[PBE0-D3(BJ)] gaseous AlMeCl2(OH2): central-atom-to-ligand Al-C distance = 1.933 Å, central-atom-to-ligand Al-Cl distance = 2.137 Å, central-atom-to-ligand Al-O distance = 1.979 Å, central Al atomic charge from intrinsic atomic orbitals = 1.06 e, Q_Bader of the central Al = 2.40 e
[ωB97X-D3(BJ)] reactant complex of the gas-phase ligand exchange Ni(CH2CHCH2)Cp + AlH3 → NiHCp + AlH2(CH2CHCH2), singlet: separation of the aluminum and carbon atoms between which the reaction forms a bond = 3.60 Å, MBO of the Al–C bond that forms in the reaction = 0.00
[ωB97X-D3(BJ)] gaseous AlMe2(NiPr2), name: (diisopropylamido)dimethylaluminium: Al(center)–C(ligand) distance = 1.958 Å, r(Al-N) = 1.785 Å, angle subtended at Al by two C atoms = 120 degrees, smallest angle subtended at aluminum by its carbon and nitrogen neighbours = 117 degrees, ∠(C–Al–N)_max = 123 degrees
[ωB97X-D3(BJ)] gas-phase protonolysis TS for Al(CH₃)₂Cl + N₂H₄ → Al(NH₂NH)(CH₃)Cl + CH₄, singlet path: length of the breaking Al–C bond = 2.14 Å, Mayer bond index of the breaking Al···C bond = 0.62, length of the breaking H–N bond = 1.35 Å, Mayer bond index of the breaking H···N bond = 0.36, distance between the Al and N atoms of the bond being made = 1.91 Å, Mayer bond index for the forming Al-N bond = 0.74